Calculated properties

formula & symmetry & system & theory & remark & result \\
\hline
fluorinated α-Al2O3(0001) with 10.2 F/nm² & - & reaction Al* + 3 F* + Sn(acac)2(g) → Al vacancy + AlF2(acac)(g) + SnF(acac)(g) at a top Al atom (originally bonded to 3 F and 3 O), rebuilt surface, 1.37 nm² simulation cell & ωB97M-V//r²SCAN+rVV10 & r2SCAN+rVV10 missed its lab check on which materials etch; the starting site has a lower form; the surface has many rebuilt forms, and lower ones may exist & overall reaction energy per atom removed 3.22 eV \\
pair of neutral Ne and Pt atoms in vacuum & - & lowest state found, E_int/Vnn, with Vnn the nuclear repulsion energy & scalar-relativistic r²SCAN & not checked against measurements; lacks spin-orbit coupling, which matters here & screening function (0.9 Å apart) 0.0111; screening function (1 Å apart) 0.00768; screening function (1.1 Å apart) 0.00523; screening function (1.2 Å apart) 0.00349; screening function (1.3 Å apart) 0.00230; screening function (1.4 Å apart) 0.00150 \\
chlorinated m-HfO2(-111) with 9.2 Cl/nm² & - & reaction Hf* + 4 Cl* + 4 HI(g) → Hf vacancy + HfI4(g) + 4 HCl(g) at a top Hf atom (originally bonded to 4 O and 3 Cl), A = 1.31 nm² per surface cell & RPBE//r²SCAN+rVV10 & r2SCAN+rVV10 missed its lab check on which materials etch; includes the strain of a crowded layer; may include a rearrangement of the surface & overall reaction energy per atom removed -1.86 eV \\
InGaZnO4 & P2/m & Zn_{Ga}-Mg_{Zn} complex, Ga and Zn ordered in rows, charge 0, spin 1/2, about C1 symmetry, nucleus: O with 1 Ga at 1.89 Å, 2 Zn at 1.99 Å and 1 Mg at 2.10 Å, 2.81 Å from the atom with the most spin & PBEsol on HSE06 geometries & - & isotropic ¹⁷O hyperfine coupling a -1.64 MHz; axial ¹⁷O hyperfine coupling b (A∥ = a + 2b) -4.60 MHz; quadrupole coupling eQVzz/h of ¹⁷O 4.20 MHz; net spin on the atom (in its Voronoi cell) 0.027 electrons \\
clean Ru(0001) surface & - & reaction [C4H7O]* + Hf(OtBu)4 → OtBu* + [C4H7O]Hf(OtBu)3* (Hf(OtBu)4 = tetrakis(tert-butoxo)hafnium) at a full inhibitor layer of butanal (bound by butanal → C4H7O* + ½ H2; 3.8 per nm²), less one molecule per cell,, 1.57 nm² periodic slab, gas held at 10 Pa & transition-state theory on rev-vdW-DF2//r²SCAN+rVV10 & not checked against measurements; with estimated vibrations & log10 of the net rate per site in s⁻¹, ignoring competing reactions (150 °C) -23.4; log10 of the net rate per site in s⁻¹, ignoring competing reactions (250 °C) -20.0; log10 of the net rate per site in s⁻¹, ignoring competing reactions (350 °C) -17.6 \\
Cu & Fm-3m & S trapped at a vacancy, S next to 12 Cu & DFT-r2SCAN & not checked against measurements & binding energy of interstitial S to the vacancy (positive if they attract, without zero-point energy) 3.16 eV; binding energy of interstitial S to the vacancy (positive if they attract, with zero-point energy) 3.21 eV \\
gas-phase dissociative ionization e⁻ + C6H5I → Ph + I⁺ + 2 e⁻ & - & parent molecule: iodobenzene & CCSD(T)//ωB97X-D3(BJ) & - & thermochemical threshold energy at 0 K 13.10 eV \\
gaseous PH2(CF3)⁻ & - & doublet, anion of: (trifluoromethyl)phosphine & ωB97X-D3(BJ) & the ion is at best metastable & P-H distance (center to ligand) 1.419 Å; P-C distance 2.518 Å; C-P-H angle 82 degrees; H-P-H angle 94 degrees \\
gas-phase reaction Pt(MeCp)Me3 + NH3 → PtMe3(NH2) + MeCpH & - & - & transition-state theory on r²SCAN-D4//PBE0-D3(BJ) & not checked against measurements; the saddle lies below the separated products; the barrier from the reactants' complex may be much higher & log10 of the rate per molecule in s⁻¹ under 100 Pa of the co-reactant (200 °C) -8.9; log10 of the rate per molecule in s⁻¹ under 100 Pa of the co-reactant (300 °C) -7.0; log10 of the rate per molecule in s⁻¹ under 100 Pa of the co-reactant (400 °C) -5.7 \\
zinc-blende GeSi & F-43m & interstitial Ta & DFT-r2SCAN & this charge state isn't settled & Bader charge of the Ta atom (defect charge +2) 0.90 e; Bader charge of the Ta atom (defect charge +1) 0.80 e \\
Mg at a Σ17(530)[001] STGB of bcc Mo & - & optimal segregation site, A = 0.87 nm² per solute atom & DFT-r2SCAN & - & shortest Mg-Mo distance from the solute 2.73 Å; Bader charge of the Mg solute 1.56 e; Voronoi volume of the Mg solute 17.3 Å³ \\
SiOCH, modeled as methylated amorphous SiO2 with 2.8 Si-CH3 and 1.4 OH per nm² & - & reaction O-H* + HfCp(NMe2)3 → O-Hf(NMe2)3* + CpH (HfCp(NMe2)3 = (cyclopentadienyl)tris(dimethylamido)hafnium), slab cell with a surface area of 1.45 nm² & optB88-vdW//r²SCAN+rVV10 & r2SCAN+rVV10 missed its lab check on barriers; one patch of a glass that a learned potential made; the slab may have a lower form & activation barrier (from the adsorbed state) 1.03 eV; transition-state energy (relative to the separated reactants) -0.16 eV \\
initially unpassivated, dimerized germanium (100) in the buckled p(2×2) structure, after adsorbing 3.1 fluorine atoms per nm² & - & reaction 1/2 F2(g) → F(surface), A = 1.28 nm² per surface cell & rev-vdW-DF2//r²SCAN+rVV10 & r2SCAN+rVV10 missed its lab check on metals & mean reaction energy (from zero up to this coverage) -3.50 eV; mean reaction energy (from 1.6 per nm² up to this coverage) -3.47 eV \\
Ta-doped β-Ga2O3 (C2/m, 1.67% of Ga sites substituted, 6.3×10²⁰ cm⁻³) & - & periodically repeated neutral dopants, site with 6 O neighbors, r2SCAN lattice constants of the pristine host, no SOC & DFT-r2SCAN & not checked against measurements & shift of the valence band edge on doping (aligned at the host's cores) -0.031 eV; spectral weight kept by the valence band edge 97 %; share of the valence band edge on Ta 0.0 %; spin splitting of the valence band edge (minority minus majority) 0.002 eV; shift of the conduction band edge on doping (aligned at the host's cores) 0.000 eV; spectral weight kept by the conduction band edge 94 % \\
clean (100)-oriented TiN surface & - & reaction Et2S → C2H5S* + C2H5* (Et2S = diethyl sulfide), slab cell with a surface area of 1.16 nm² & r²SCAN+rVV10 & not checked against measurements & reaction energy (from the separated reactants to the adsorbed products, with the surface annealed) -1.66 eV \\
XeF2 adsorbed on hydroxylated bixbyite Y2O3(111), with 3.1 bridging OH per nm² & - & coverage 0.52 per nm², reacted: split into Xe (on Y) and 2 × F (on Y), 2 Xe-F bonds opened & HSE06-D3//r²SCAN+rVV10 & not checked against measurements; other products may be lower & reactive adsorption energy from the gas (negative if exothermic) -3.90 eV \\
regular O atom (as a self-trapping site) near the interface of SiO2 on Si3N4 & - & interface 2, depth 1.7 Å into a-SiO2, 2 silicon neighbors & HISS & one site in one model; shallow levels aren't counted & stable charge across the gap of amorphous Si3N4 0.00 e \\
monolayer MoS2 with 2.9 Cl per nm² adsorbed & - & reaction 1/2 Cl2(g) → Cl(surface), A = 1.40 nm² per surface cell & HSE06//r²SCAN+rVV10 & not checked against measurements; a rebuilt layer, which a real surface needn't reach; this coverage is unstable against its neighbours, or a lower structure was missed & mean reaction energy (from zero up to this coverage) 0.80 eV \\
Si(111) with one H bonded to every outermost Si atom & - & etch step (*Si)SiF3 + HF(g) → *SiH + SiF4(g) (HF breaking the last Si-Si back bond; once the site has reacted with 2 HF), A = 1.15 nm² per surface cell & ωB97M-V//r²SCAN+rVV10 with a CCSD(T) cluster correction & not checked against measurements & adsorption energy before reaction (negative if bound) -0.21 eV; reaction energy (from the separated reactants to the separated products) -1.78 eV; reaction energy (from the separated reactants to the adsorbed products, before desorption) -2.07 eV; desorption energy of the gaseous product 0.29 eV \\
La,Ga-codoped m-Hf0.5Zr0.5O2 (P21/c), 6.25% La and 6.25% Ga per cation site, compensating V_O on 3.12% of O sites & - & 0 GPa, Hf14Zr14La2Ga2O62 quasirandom supercell, single configuration & r²SCAN+rVV10 & not checked against measurements & shortest edge of the pseudocubic cell 5.122 Å; middle edge of the pseudocubic cell 5.200 Å; longest edge of the pseudocubic cell 5.287 Å \\
a-Ta2O5 slab with 4.7 surface OH per nm² & - & MoO2Cl2 adsorbed on a full inhibitor layer of aniline (bound by aniline + OH* → C6H6N* + H2O; 3.9 per nm²), 1.27 nm² periodic slab, gas held at 10 Pa & transition-state theory on r²SCAN+rVV10 & not checked against measurements; one patch of a glass that a learned potential made; the slab has a lower form; with estimated vibrations & log10 of the equilibrium fractional coverage by the intact molecule, ignoring reactions (400 °C) -9.3 \\
tetragonal (P42/nmc) HfO2 with Sc on 6.25% of the cation sites and compensating vacancies on 1.56% of the O sites & - & clamped to the polar phase's (001) plane at -3% biaxial strain, in its own lowest orientation, one quasi-random Hf30Sc2O63 cell & HSE06 on r²SCAN+rVV10 geometries & the same calculation in r2SCAN+rVV10 missed its lab check & energy relative to the polar Pca21 film 14.5 meV per formula unit \\
Ge-substituted Pbcn Hf0.5Zr0.5O2 (3.12% of cation sites) containing uncompensated O-site vacancies on 1.56% of O sites & - & 0 GPa, Zr16Hf15GeO63 quasirandom supercell, single configuration & r²SCAN+rVV10 & - & volume per cation site 36.55 Å³ \\
(31-41) twin–matrix interface in TiB2 (structure type AlB2) & - & - & r²SCAN + Landauer transport & this method missed its lab check on pure metals' clean boundaries & specific resistance 4.02 fΩ m²; mean electron reflection probability 58.3 %; Landauer conductance per area 0.1450 ×10¹⁵ S/m² \\